Simulation summary

* YLuO3 (yttrium lutetium oxide) in R3c, rhombohedral: DD-r2SCANH calculated widest gap near the Fermi level 7.143 eV, calculated gap between filled and empty levels 7.143 eV
* RhMn3Te8 (rhodium manganese telluride), neutral antisite Rh on the Mn sublattice in a sheet, calculated in a cell of 36 atoms: DFT-PBEsol density of states within about 0.4 eV of the Fermi level 0.438 states/eV per atom, spin polarisation near the Fermi level -5.23 %, net spin moment of the cell 20.58 μB, largest spin moment on one atom 2.830 μB
* intermetallic CaYAuAg in F-43m, cubic, neutral Ca vacancy defect, calculated in a cell of 32 atoms: BLYP density of states within about 0.4 eV of the Fermi level 0.718 states/eV per atom
* MgRuCoSi (magnesium ruthenium cobalt silicide) in F-43m, cubic, (110) surface, 8.2 Å thick layer: BEEF-vdW (remark: doubtful: it includes the strain energy of another functional's geometry) surface energy 1.74 J/m2